## bare Ru(0001), MoO2Cl2 adsorbed on a full inhibitor layer of butylphosphonic acid (bound by BuPO3H2 → PC4H10O3* + ½ H2; 5.7 per nm²), 1.57 nm² cell
rev-vdW-DF2//r2SCAN+rVV10 results
remark: not checked against measurements; the adsorbed precursor is ionized, so this holds only at about one per cell; the reference layer relaxed to a lower form
molecular adsorption energy (negative if bound): -0.75 eV

## the gas-phase dissociative ionization e⁻ + SnH2(OMe2) → SnH2 + Me2O⁺ + 2 e⁻
r2SCAN-D4//ωB97X-D3(BJ) results
remark: not checked against measurements
thermochemical threshold energy at 0 K: 10.15 eV

## amorphous HfO2 surface bearing 6.7 OH groups per nm², tetrakis(ethylmethylamido)hafnium adsorbed on a full inhibitor layer of butylphosphonic acid (bound by BuPO3H2 + OH* → PC4H10O3* + H2O; 3.3 per nm²), lateral cell area 1.19 nm², under 10 Pa of gas
transition-state theory on r2SCAN+rVV10 results
remark: not checked against measurements; one patch of a glass that a learned potential made; with estimated vibrations
log10 of the equilibrium fractional coverage by the intact molecule, ignoring reactions (250 °C): -9.8

## bare Mo(110), reaction GaCl3 → GaCl2* + Cl* at a full inhibitor layer of (dimethylamino)trimethylsilane (bound by SiMe3(NMe2) → SiC5H14N* + ½ H2; 2.0 per nm²), 1.54 nm² cell
optB88-vdW//r2SCAN+rVV10 results
remark: not checked against measurements; other bonds change too; the inhibitors move aside, over an unknown barrier
reaction energy (from the separated reactants to the adsorbed products): -4.15 eV

## rutile titania, Ti-site Mg, q = -1, S = 1/2, approximate Cs symmetry
PBEsol on HSE06 geometries results
remark: this charge is never the stable one
net spin on all the Mg atoms: 0.00 electrons
net spin on all the O atoms: 1.10 electrons
net spin on all the Ti atoms: -0.09 electrons

## aqueous equilibrium [HfF5(H2O)2]⁻ + F⁻ ⇌ [HfF6]²⁻ + 2 H2O
ωB97M-V/SMD//B3LYP-D4 with no outer waters results
remark: this method missed its lab check; the method's mean absolute error on like measurements is 8.1 log units
log10 of the binding constant at 25 °C: 19.9
standard Gibbs energy of reaction at 25 °C: -113.4 kJ/mol

## Al-O bond breaking by NH3(aq) in Al2O3 modeled as an Al(OH)2(H2O)-OAl(OH)2(H2O) cluster, 3 additional explicit H₂O, etchant at 1 mol L⁻¹, path starting with binding of the new group at the metal center
LC-ωPBE-D3(BJ)/SMD//B3LYP-D4 results
remark: this method missed its lab check; the change with temperature is unreliable; the metal has fewer neighbors than in many solids, so may react far more easily than its film; the metal may hold too few waters; ωB97M-V's barriers on metals are below measured ones; forms with a further bridge, which can be much lower, were left out
log10 of the Eyring rate per bond in s⁻¹ (80 °C, 1 mol/L of etchant): 5.1

## α-cristobalite SiO2(101) with 4.9 single silanols per nm², ordered monolayer of the aminosilane C8H21NSi (O-H* + R-SiMe2(NMe2) → O-SiMe2R* + HNMe2, R = butyl), 2.45 molecules per nm², 2 per cell
optB88-vdW on rev-vdW-DF2 geometries results
remark: this kind of calculation missed its lab check; such changes were mostly too negative
change in work function on coating (the step in the vacuum level, with no band bending): -0.75 eV

## low-density a-InGaZnO4 model with ρ = 4.75 g·cm⁻³, Zn atom (bonded to 4 O; 2.71 Å from the defect) at an O vacancy holding one H (charge -1; as H on metal; the missing O was bonded to 3 In; nearest metals In at 1.6 Å, In at 1.9 Å, In at 2.1 Å, Zn at 3.0 Å and Zn at 3.3 Å)
r²SCAN results
remark: such values missed their lab check; a learned potential made the glass; it may ionize in a larger cell; metals trap two of the electrons, and in HSE06 such forms are almost never as stable as charge +1
quadrupole coupling C_Q of ⁶⁷Zn: 38.1 MHz
field-gradient asymmetry η: 0.35

## Al(CH3CH(CH2)CH3)Cl* → AlCl* + CH3CH(CH2)CH3* on the Al-terminated Al3Ti(110) surface
harmonic transition-state theory on rev-vdW-DF2 results
remark: this method missed its lab check on barriers
log10 of the forward rate constant in s⁻¹ (200 °C): 8.1
log10 of the forward rate constant in s⁻¹ (300 °C): 8.9
log10 of the forward rate constant in s⁻¹ (400 °C): 9.4
log10 of the backward rate constant in s⁻¹ (300 °C, per site at unit coverages): 12.6

## gaseous InMe2Et⁻, doublet, anion of: ethyldimethylindium
ωB97X-D3(BJ) results
zero-point energy: 3.609 eV

## bare C54-TiSi2(001), C atom (bonded to 3 H and C; C-C 1.52 Å) of intact adsorbed acetylacetone (enol), coverage 0.64 per nm²
r2SCAN on r2SCAN+rVV10 geometries results
remark: the thin slab distorts; the surface is metastable, as it has a lower form
Bader charge of C (ground state): -0.01 e
Bader charge of C (with the core hole, counting its charge): -1.14 e
adsorbate's gain of Bader electrons with the core hole (which overstates the charge transfer): 0.43